First-principles data

amorphous Si₃N₄ (4.3 NH₂ and 4.3 NH per nm²) relative to amorphous SiO₂ (4.1 OH per nm²), initial uptake of bis(acetylacetonato)dicarbonylruthenium with no inhibitor, precursor supplied at 10 Pa; transition-state theory on HSE06-D3(BJ)//r2SCAN+rVV10 (no better than guessing on published processes) (remark: r2SCAN+rVV10 missed its lab check on sticking probabilities; first steps on ideal surfaces, not a film's selectivity; one patch of a glass that a learned potential made; the slab has a lower form; this approach missed its lab check on selectivity; uptake on Si3N4 may be too low; uptake on SiO2 is rough); log10 of the uptake rate ratio of Si₃N₄ to SiO₂ at 250 °C: 0.2; log10 of the uptake rate ratio of Si₃N₄ to SiO₂ at 350 °C: -0.5